Task: estimate the ωB97M-V//r²SCAN+rVV10 result for the reaction N-H* + HfCp(OMe)3 → N-Hf(OMe)3* + CpH (HfCp(OMe)3 = (cyclopentadienyl)trimethoxohafnium) on amorphous Si3N4 with 4.3×10¹⁴ cm⁻² NH2 and 4.3×10¹⁴ cm⁻² NH (1.16 nm² cell) (remark: r2SCAN+rVV10 missed its lab check on barriers; its edge-sharing tetrahedra may be unusually reactive; one patch of a glass that a learned potential made; the slab has a lower form).
Answer: reaction barrier from the adsorbed state 1.56 eV and transition-state energy relative to the separated reactants 0.10 eV

Task: estimate the r²SCAN+rVV10 result for the reaction Al-O + H2O → Al-OH + H-O of one molecule with one Al-O bond in vitreous MgAl2O4 (at one 1.84 Å bond picked for a low transition state, with the attacked Al bonded to 5 O, and the leaving O to 2 Al and 1 Mg at angles of 94° and 141° to the bond) (remark: barely checked against measurements; a learned potential made the glass; other bonds change too; probably about 0.2 eV too low, to judge by coupled cluster on molecules; the search is unsure in glasses with a metal; includes the molecule's move from another atom, where it may react more easily; leaves out any barrier to the bond's final parting).
Answer: E_act with respect to the molecule's most favorable state next to the bond 0.52 eV

Task: estimate the ωB97M-V//r²SCAN+rVV10 result for the reaction C6H12BO3* + H* → C6H13BO3 at a full inhibitor layer of pinacolborane (bound by HBpin + H* → BC6H12O2* + H2; 3.3 per nm²) on amorphous HfO2 with 6.7 OH per nm² (1.19 nm² cell) (remark: r2SCAN+rVV10 missed its lab check on layers' densities and losses; one patch of a glass that a learned potential made).
Answer: E_a 1.21 eV, reaction energy to the adsorbed products 0.74 eV, energy change of reaction, with the gaseous product released from the surface 2.40 eV and byproduct desorption energy, E_des 1.66 eV

Q: What does RPBE//r²SCAN+rVV10 give for the reaction NH3(g) → NH2* + H* (dissociative adsorption; NH2 goes to the Si atom and H to the Ge atom) at the two atoms of one dimer (bare Si and bare Ge) on 2×1-reconstructed clean Si(001) (2.36 nm² cell) (remark: r2SCAN+rVV10 missed its lab check on barriers)?
A: The energy barrier measured from the adsorbed state is 1.26 eV, the transition-state energy relative to the separated reactants is 0.15 eV and the reverse barrier height E_b,rev is 1.38 eV.

Q: What does rev-vdW-DF2//r²SCAN+rVV10 give for the reaction O-H* + O-ZrCl3* → (O)2ZrCl2* + HCl (later ligand exchange; following O-H* + ZrCl4 → O-ZrCl3* + HCl; the grafted Zr is bonded to one O and one OH of the surface) on amorphous SiO2 surface bearing 4.1 OH groups per nm² (1.45 nm² cell) (remark: r2SCAN+rVV10 missed its lab check on barriers; a higher saddle may lie on the way; one patch of a glass that a learned potential made; the saddle may be that of another motion)?
A: The E_a is 0.45 eV, the activation energy of the reverse reaction starting from the adsorbed products is 0.00 eV and the effective energy barrier including the desorption step (largest climb from any state to any later state) is 0.70 eV.

Task: estimate the RPBE//r²SCAN+rVV10 result for the etch step *RuO + *Cl → RuOCl(g) (the Ru is an adatom, and takes Cl from the terrace) on Ru(0001) with a terrace Cl density of 4.0 per nm² (1.01 nm² cell) (remark: not checked against measurements; a higher saddle may lie on the way).
Answer: E_a 0.41 eV

Q: What does rev-vdW-DF2//r²SCAN+rVV10 give for the reaction Sb (adatom) + Ge (top layer) → Sb (top layer) + Ge (adatom) (an adatom's exchange into the top layer) on clean Ge(001)-2×1 (2.56 nm² cell) (remark: not checked against measurements)?
A: The E_a is 0.62 eV and the reverse barrier height E_b,rev is 0.93 eV.

Q: What does optB88-vdW//r²SCAN+rVV10 give for the reaction O-H* + MoCl5 → O-MoCl4* + HCl at a full inhibitor layer of acetylacetone (enol) (bound by Hacac + OH* → C5H7O2* + H2O; 3.0 per nm²) on hydroxylated m-ZrO2(-111) with 4.5 bridging OH/nm² (1.33 nm² cell) (remark: not checked against measurements; an unconfirmed saddle; the adsorbed precursor is ionized, so this holds only at about one per cell)?
A: The reaction barrier from the adsorbed state is 2.06 eV.

Q: What does HSE06-D3(BJ)//r²SCAN+rVV10 with a ωB97M-V cluster correction give for the etch step (*Si)SiI3 + HCl(g) → *SiH + SiI3Cl(g) (HCl breaking the last Si-Si back bond) on (111)-oriented silicon in which every top surface atom carries one H atom (1.15 nm² cell) (remark: r2SCAN+rVV10 missed its lab check on barriers; a lower path may exist)?
A: The activation energy E_a with respect to the adsorbed reactant state is 2.64 eV, the transition-state energy relative to the separated reactants is 2.42 eV, the reverse barrier height measured from the adsorbed product state is 3.14 eV and the overall E_a (max. rise from any state to a later one, incl. desorption) is 2.64 eV.

Q: What does r²SCAN+rVV10 give for the reaction toluidine → C7H8N* + H* (by N-H scission, with the H going to the surface's N; toluidine = p-toluidine) on bare TiN(100) (1.16 nm² cell) (remark: this method missed its lab check on barriers)?
A: The reaction barrier from the adsorbed state is 0.91 eV and the transition-state energy relative to the separated reactants is -0.61 eV.

Task: estimate the HSE06-D3(BJ)//r²SCAN+rVV10 result for the reaction Ge-H* + Ge2H6 → Ge-GeH3* + GeH4 on H-capped germanium (100)-(2×1) surface, one H on each atom of the dimers (1.28 nm² cell) (remark: r2SCAN+rVV10 missed its lab check on barriers; a lower path may exist).
Answer: reaction barrier from the adsorbed state 2.27 eV and transition-state energy relative to the separated reactants 1.70 eV

Task: estimate the ωB97M-V//r²SCAN+rVV10 result for the ligand transfer O* + SO2Cl2 → O-SO2Cl* + Cl*, which hands Cl to a top Al atom (originally bonded to 3 O) on amorphous Al2O3 with an unpassivated surface (1.11 nm² cell) (remark: not checked against measurements; a higher saddle may lie on the way; one patch of a glass that a learned potential made).
Answer: energy barrier from the adsorbed state 0.82 eV, transition-state energy relative to the separated reactants -0.14 eV, transition-state energy relative to the final state, E_TS − E_FS 2.72 eV and overall activation barrier (maximum energy increase from any state to a subsequent one) 0.82 eV